ordered Ga₀.₇₅Al₀.₂₅P [No. 25], with the lattice vectors of Ga₃AlAs₄ by SCAN0 => calculated E_gap 2.8 eV
TaAu6Al [P4/mmm], on the lattice of TaPt6Al by AM05 => calculated E_gap 0.0 eV
YAgSeS [No. 156] by HSEsol => calculated E_gap 2.5 eV
H2HgNCl [Pmma], +0.5% uniaxial strain along [010] by SCAN+rVV10 => calculated E_gap 2.8 eV